We ran rev-vdW-DF2 on Ru(Me-amd)2(CO)2 adsorbed on Ru(0001) precovered with 4.4 C2H5 per nm² (1.59 nm² cell, Me-amd: N,N'-dimethylacetamidinate) (remark: the layer rearranges into a higher form than its reference, and a lower one may exist; the search may have missed a lower arrangement of the layer) and found that its shortest bond between an Ru atom of the adsorbate and an Ru atom of the surface is 2.78 angstrom, its shortest interfacial N–Ru bond, adsorbate N to surface Ru is 2.24 angstrom, its shortest interfacial C–Ru bond, adsorbate C to surface Ru is 2.04 angstrom, its shortest interfacial O–Ru bond, adsorbate O to surface Ru is 2.14 angstrom, its max. Ru-N bond length (adsorbate) is 2.23 angstrom and its max. C-N bond length (adsorbate) is 1.48 angstrom. When Ru(CH3CH(CH2)CH3)F4 adsorbed on the Al/Ru-terminated RuAl(110) surface is calculated with rev-vdW-DF2 (remark: some starts fell apart, so it may be short-lived), the shortest bond between an Ru atom of the adsorbate and an Ru atom of the surface is 2.41 angstrom, the shortest interfacial Ru–Al bond, adsorbate Ru to surface Al is 3.13 angstrom, the shortest interfacial F–Al bond, adsorbate F to surface Al is 1.82 angstrom, the Ru–C bond length in the adsorbate is 2.08 angstrom, the maximum C-C bond length within the adsorbate is 1.53 angstrom and the max. Ru-F bond length (adsorbate) is 2.16 angstrom.